Computed values

Compound & Case & Method & Remark & Result \\
\hline
initially bare MgO(100), then modified (O replaced by 2 Cl: 0.7 per nm²) & recoil ejection of MgCl from the surface, kick along the outward normal to the group MgCl as a whole with ligands that it shared with its neighbours, which has 4 Mg-O and 3 Cl-Mg bonds to the surface and whose Mg lies 2.45 Å below the highest atom, 1.41 nm² cell at 0 K & r2SCAN molecular dynamics & not checked against measurements; the threshold for a recoil of one of its atoms alone could be quite different & min. recoil energy required for ejection 14.8 eV; threshold recoil energy as a multiple of the removal energy without relaxation 1.39 \\
bare InAs(110) surface & recoil ejection of As from the surface, T = 0 K, cell area A = 1.57 nm², outward recoil ⊥ surface, outermost As bound to 3 substrate In atoms & r2SCAN molecular dynamics & not checked against measurements & min. recoil energy required for ejection 6.51 eV; threshold recoil energy as a multiple of the removal energy without relaxation 1.29 \\
initially clean Mo(100) surface with N at a coverage of 15.2 × 10¹⁴ cm⁻² & recoil ejection of N from the surface, T = 0 K, cell area A = 0.79 nm², outward recoil ⊥ surface, outermost N bound to 3 substrate Mo atoms & r2SCAN molecular dynamics & this method missed its lab check on differences between elements' cohesive energies & min. recoil energy required for ejection 8.08 eV; threshold recoil energy as a multiple of the removal energy without relaxation 1.04 \\
initially bare monoclinic HfO2(-111), then modified (O replaced by 2 Cl: 0.8 per nm²) & recoil ejection of HfCl from the surface, kick along the outward normal to the group HfCl as a whole with ligands that it shared with its neighbours, which has 6 Hf-O and 1 Cl-Hf bonds to the surface and whose Hf lies 2.45 Å below the highest atom, 1.31 nm² cell at 0 K & r2SCAN molecular dynamics & not checked against measurements; it probably comes clear as an ion, and the cost of making it neutral is counted; may be off, as the trajectory didn't conserve energy well; it passes close to another atom; the threshold for a recoil of one of its atoms alone could be quite different & threshold recoil energy at which the Hf leaves as HfClO2 19.3 eV \\